DFT results

CHGNet 0.3.0 (machine-learned potential) run on FeCoPdNi (P2/m), +1% biaxial strain in the (001) plane, other dimensions held finished: energy relative to the unstrained cell = 2.638 meV/atom, mean in-plane stress, positive in tension = 3.340 GPa
SOGGA run on TaAs (I4_1md, no. 109), [110]–[001] shear strain: +1.8% finished: energy relative to the unstrained cell = 1.455 meV/atom, shear stress = 1.512 GPa
PET-OMat-S (machine-learned potential) run on PtZrGe (Pnma, no. 62), (001)-plane biaxial strain: +1%, cell clamped out of plane finished: energy relative to the unstrained cell = 3.853 meV/atom, mean in-plane stress, positive in tension = 3.447 GPa
MACE-MPA-0 (machine-learned potential) run on In2CuNi2 (P-3m1, no. 164), ε_biax = +3% in the (0001) plane finished: energy relative to the unstrained cell = 14.55 meV/atom, mean in-plane stress, positive in tension = 4.603 GPa
r2SCAN+rVV10 run on Sr4Ba2N3H3 (C2/m, no. 12), (010)-plane biaxial strain: +1.5%, cell clamped out of plane finished: energy relative to the unstrained cell = 2.549 meV/atom, mean in-plane stress, positive in tension = 1.299 GPa
PET-MAD-S 1.6 (machine-learned potential) run on In5Ni2Zr (I4/mmm, no. 139), ε_biax = +1.5% in the (001) plane finished: energy relative to the unstrained cell = 3.613 meV/atom, mean in-plane stress, positive in tension = 2.047 GPa
LDA run on PtLi2H6 (Fm-3m, no. 225), uniaxial strain ε = +1% along [110] finished: energy relative to the unstrained cell = 0.108 meV/atom, uniaxial stress, positive in tension = 0.684 GPa
r²SCAN run on rutile GeO2 (P42/mnm), +0.5% uniaxial strain along [100] finished: energy relative to the unstrained cell = 0.097 meV/atom, uniaxial stress, positive in tension = 1.078 GPa
PET-OMat-S (machine-learned potential) run on Au4V (C2/m, no. 12), ε_biax = -2.4% in the (001) plane finished: energy relative to the unstrained cell = 8.870 meV/atom, mean in-plane stress, positive in tension = -3.350 GPa
r²SCAN run on GeSi5 (P3m1, no. 156), uniaxial strain ε = +1.2% along [11-20] finished: energy relative to the unstrained cell = 1.604 meV/atom, uniaxial stress, positive in tension = 2.099 GPa
GFN1-xTB (tight binding) run on Ru, uniaxial strain ε = +1.5% along [11-20] finished: energy relative to the unstrained cell = 3.678 meV/atom, uniaxial stress, positive in tension = 5.012 GPa
SevenNet-l3i5 (machine-learned potential) run on Ni3Pd3Co4 (P3m1, no. 156), uniaxial strain ε = +2% along [11-20] finished: energy relative to the unstrained cell = 2.573 meV/atom, uniaxial stress, positive in tension = 3.104 GPa
GGA-PBEsol run on LiCdInSe3 (Cm), +3% biaxial strain in the (010) plane finished: energy relative to the unstrained cell = 9.058 meV/atom, mean in-plane stress, positive in tension = 1.798 GPa
SevenNet-0 (machine-learned potential) run on Mn3VSe6 (R-3, no. 148), ε_biax = -1.6% in the (0001) plane finished: energy relative to the unstrained cell = 2.594 meV/atom, mean in-plane stress, positive in tension = -1.216 GPa
PET-OMAD-S (machine-learned potential) run on AgAlO2 (P63/mmc), +1.2% biaxial strain in the (11-20) plane finished: energy relative to the unstrained cell = 3.939 meV/atom, mean in-plane stress, positive in tension = 4.695 GPa
r²SCAN run on NiYSb (F-43m, no. 216), ε_biax = +1.6% in the (001) plane finished: energy relative to the unstrained cell = 7.227 meV/atom, mean in-plane stress, positive in tension = 3.407 GPa
MACE-MPA-0 (machine-learned potential) run on Ni14PtFe (Amm2, no. 38), (100)-plane biaxial strain: -2.25%, cell clamped out of plane finished: energy relative to the unstrained cell = 20.46 meV/atom, mean in-plane stress, positive in tension = -13.80 GPa
PET-MAD-S 1.6 (machine-learned potential) run on PdSr2RaO5 (Immm, no. 71), uniaxial strain ε = +0.8% along [010] finished: energy relative to the unstrained cell = 0.496 meV/atom, uniaxial stress, positive in tension = 1.255 GPa
GAM run on CdCu2GeSe2Te2 (C2, no. 5), (010)-plane biaxial strain: -2.4%, cell clamped out of plane finished: energy relative to the unstrained cell = 9.897 meV/atom, mean in-plane stress, positive in tension = -2.248 GPa
MACE-MPA-0 (machine-learned potential) run on ZnBaSi (P6_3/mmc, no. 194), ε_biax = -1.2% in the (10-10) plane finished: energy relative to the unstrained cell = 2.252 meV/atom, mean in-plane stress, positive in tension = -1.111 GPa
r²SCAN run on AlGaZnS4 (I-4, no. 82), ε_biax = -2.4% in the (001) plane finished: energy relative to the unstrained cell = 6.009 meV/atom, mean in-plane stress, positive in tension = -1.926 GPa
SevenNet-l3i5 (machine-learned potential) run on Sc4C3 (I-43d, no. 220), ε_biax = -2.4% in the (110) plane finished: energy relative to the unstrained cell = 12.62 meV/atom, mean in-plane stress, positive in tension = -6.256 GPa
PET-MAD-S 1.6 (machine-learned potential) run on Zn3Cd3S2Se4 (Pm, no. 6), ε_biax = -0.8% in the (001) plane finished: energy relative to the unstrained cell = 0.992 meV/atom, mean in-plane stress, positive in tension = -0.815 GPa
GGA-PBEsol run on SnAg4SiS2Te4 (Cm, no. 8), +3.6% uniaxial deformation along [010], cell otherwise fixed finished: energy relative to the unstrained cell = 6.807 meV/atom, uniaxial stress, positive in tension = 2.266 GPa
PET-MAD-S 1.6 (machine-learned potential) run on MoNb2HfC4 (C2/m, no. 12), uniaxial strain ε = +1.5% along [001] finished: energy relative to the unstrained cell = 2.481 meV/atom, uniaxial stress, positive in tension = 4.679 GPa
r²SCAN run on Hg4CdSeTe4 (Imm2, no. 44), ε_biax = -2% in the (001) plane finished: energy relative to the unstrained cell = 3.371 meV/atom, mean in-plane stress, positive in tension = -0.805 GPa
GGA-PBEsol run on NiAs-type BaO (P6_3/mmc, no. 194), ε_biax = -2% in the (10-10) plane finished: energy relative to the unstrained cell = 7.195 meV/atom, mean in-plane stress, positive in tension = -2.804 GPa
GGA-PBEsol run on Mg2SnCdSe4 (C2/m), +1.5% biaxial strain in the (010) plane finished: energy relative to the unstrained cell = 3.346 meV/atom, mean in-plane stress, positive in tension = 1.630 GPa
SOGGA run on Sn6Ge5Si5 (P3m1, no. 156), ε_biax = +2% in the (0001) plane finished: energy relative to the unstrained cell = 8.723 meV/atom, mean in-plane stress, positive in tension = 2.726 GPa
GGA-PBEsol run on PtSnS4 (P-4m2, no. 115), uniaxial strain ε = +3% along [001] finished: energy relative to the unstrained cell = 3.136 meV/atom, uniaxial stress, positive in tension = 1.608 GPa
PET-MAD-S 1.6 (machine-learned potential) run on Ru3Nb2Ti3 (Cmmm, no. 65), [010]–[100] shear strain: +3% finished: energy relative to the unstrained cell = 2.831 meV/atom, shear stress = 1.911 GPa
PET-OMAD-S (machine-learned potential) run on In2Zr3S6 (C2/m, no. 12), ε_biax = -1.5% in the (010) plane finished: energy relative to the unstrained cell = 3.028 meV/atom, mean in-plane stress, positive in tension = -1.459 GPa